monoclinic UK3I2Cl6 (C2/m) by r²SCAN+U -> effective density of states for holes at T = 300 K 3.6e+20 per cm³, energy offset ΔE to the next same-spin valence band 0.05 eV, E_VBM − E_VBM(opposite spin) 0.00 eV
orthorhombic MnF5 (Pnma) by r²SCAN+U+rVV10 -> effective density of states for holes at T = 300 K 1.7e+20 per cm³, energy offset ΔE to the next same-spin valence band 0.00 eV, E_VBM − E_VBM(opposite spin) 0.42 eV
monoclinic SnUNa2Te4 (P2/m) by r²SCAN+rVV10 -> effective density of states for holes at T = 300 K 8.3e+18 per cm³, energy offset ΔE to the next same-spin valence band 0.56 eV, E_VBM − E_VBM(opposite spin) 0.07 eV
rhombohedral PaDy3Tl3S8 (R-3m) by r²SCAN+rVV10 -> effective density of states for holes at T = 300 K 6.2e+20 per cm³, energy offset ΔE to the next same-spin valence band 1.25 eV, E_VBM − E_VBM(opposite spin) 1.24 eV
rhombohedral AmCs4O6 (R-3c) by DFT (r2SCAN) -> effective density of states for holes at T = 300 K 1.6e+20 per cm³, energy offset ΔE to the next same-spin valence band 0.10 eV, E_VBM − E_VBM(opposite spin) 0.02 eV
CoReF6 (R-3) by r²SCAN+U -> effective density of states for holes at T = 300 K 1.9e+21 per cm³, energy offset ΔE to the next same-spin valence band 0.00 eV, E_VBM − E_VBM(opposite spin) 2.25 eV
monoclinic CrAl2InS6 (C2/c) by DFT (r2SCAN) -> effective density of states for holes at T = 300 K 7.9e+19 per cm³, energy offset ΔE to the next same-spin valence band 0.06 eV, E_VBM − E_VBM(opposite spin) 0.03 eV
trigonal Rb3EuP2O8 (P-3m1) by DFT (r2SCAN) -> effective density of states for holes at T = 300 K 4.2e+20 per cm³, energy offset ΔE to the next same-spin valence band 0.00 eV, E_VBM − E_VBM(opposite spin) 0.20 eV
monoclinic VNbLaO6 (C2) by r²SCAN+U -> effective density of states for holes at T = 300 K 1.4e+21 per cm³, energy offset ΔE to the next same-spin valence band 1.52 eV, E_VBM − E_VBM(opposite spin) 1.53 eV
rhombohedral PuNaS2 (R-3m) by DFT (r2SCAN) -> effective density of states for holes at T = 300 K 1.4e+19 per cm³, energy offset ΔE to the next same-spin valence band 0.56 eV, E_VBM − E_VBM(opposite spin) 2.16 eV
monoclinic RhNa2H2F8 (C2/m) by DFT (r2SCAN) -> effective density of states for holes at T = 300 K 6.8e+20 per cm³, energy offset ΔE to the next same-spin valence band 0.00 eV, E_VBM − E_VBM(opposite spin) 0.29 eV
triclinic Co3NiLa4O12 (P-1) by r²SCAN+U -> effective density of states for holes at T = 300 K 1.5e+19 per cm³, energy offset ΔE to the next same-spin valence band 0.09 eV, E_VBM − E_VBM(opposite spin) 0.42 eV